Computed values

[optB88-vdW] La6AlSb2 [P-62m], (10-10) surface, 14.7 Å film: density of states within about 0.2 eV of the Fermi energy = 1.506 states/eV per atom
[r2SCAN meta-GGA] CrIr2Zn [P4/mmm]: length of lattice vector a = 2.738 Å, unit cell dimension c = 7.088 Å
[PBEsol+D3(BJ)] MgCdS2 [P3m1], neutral magnesium self-interstitial, 32-atom cell, from the pure elements: defect formation energy = 1.27 eV
[DFT (PBEsol)] NbCo2Cu [Fm-3m], neutral vacancy on the cobalt sublattice, 32-atom cell: density of states within about 0.4 eV of the Fermi energy = 0.675 states/eV per atom
[r2SCAN+rVV10] Ba2ScPbO6 [Fm-3m], neutral scandium on the barium site, 30-atom cell: density of states within about 0.4 eV of the Fermi energy = 0.692 states/eV per atom
[DFT (PBEsol)] Hf2Se3Te [C2/m], neutral vacancy on the selenium sublattice (site 2 of 3), 24-atom cell: density of states within about 0.4 eV of the Fermi energy = 0.356 states/eV per atom
[HSE06 hybrid DFT] fluorite-type nickel disilicide, silver dopant on a silicon site, 1 in 16: density of states within about 0.4 eV of the Fermi energy = 0.167 states/eV per atom
[HSE06 hybrid DFT] Ca3La2 [R-3m], (11-20) surface, 3.7 Å film: density of states within about 0.2 eV of the Fermi energy = 1.350 states/eV per atom
[r2SCAN meta-GGA] BaZnAlSi2 [I-4m2], neutral vacancy on the barium sublattice, 25-atom cell: average outward relaxation of the first-neighbor shell around the defect = -0.071 Å, maximum displacement of a host atom from its unrelaxed position = 0.144 Å
[HISS] MgZn5Se4Te2 [P31m], (10-10) surface, 18.5 Å film: valence band maximum below the vacuum level = 6.39 eV
[DFT-LDA] Pt3SeS5 [Cm], 2D sheet, 1 layer (remark: doubtful: it includes the strain energy of another functional's geometry): formation energy from the elements = -0.45 eV/atom
[B3LYP] Ag2VAsO6 [P-1], titanium dopant on a vanadium site, 1 in 4: calculated max. energy gap near E_F = 2.240 eV, calculated E_gap (HOMO-LUMO) = 0.619 eV, net magnetic moment of the simulation cell (spin only) = 1 μB, maximum local spin moment = 0.318 μB